Simulation summary

LiNiO6I [P312] | PET-OMAD-S (machine-learned potential) | bulk modulus B0 69 GPa
Cs3RbSe2 [P-4m2] | DFT-PBEsol | bulk modulus B0 14 GPa
HfTiN [P4/nmm], in the HfCrN lattice | DFT-PBEsol (remark: doubtful) | bulk modulus B0 290 GPa
KFeTa2O6 [Fm-3m] | MACE-MPA-0 (machine-learned potential) (remark: not the ground state) | bulk modulus B0 187 GPa
Au3NbS2Se2 [Cmm2] | DFT-r2SCAN | bulk modulus B0 37 GPa
HfPdPb [F-43m] | DFT-r2SCAN | bulk modulus B0 124 GPa
Ti4Si2SnPb [P2/m] | DFT-HSE06 | bulk modulus B0 103 GPa
Ti3Co4 [I4/mmm] | PET-OMat-S (machine-learned potential) | bulk modulus B0 146 GPa
Cs2K2HgSb2 [R-3m] | DFT (LDA) | bulk modulus B0 16 GPa
Cr2Pt2AgAu3 [Fmmm] | DFT-HSE06 | bulk modulus B0 149 GPa
La6PAs5 [C2/m] | PET-MAD-S 1.6 (machine-learned potential) | bulk modulus B0 61 GPa
PtCo4Al5 [P4/m] | PET-OMat-S (machine-learned potential) | bulk modulus B0 170 GPa
Cd2Pb2Sb3P [C2] | PET-MAD-S 1.6 (machine-learned potential) | bulk modulus B0 41 GPa
Cs2NaSbBr6 [Fm-3m] | PET-MAD-S 1.6+D3(BJ) (machine-learned potential) | bulk modulus B0 18 GPa
TiPtPb [F-43m] | DFT-PBEsol | bulk modulus B0 137 GPa
Sr2SeI2 [R-3m] | DFT (LDA) | bulk modulus B0 24 GPa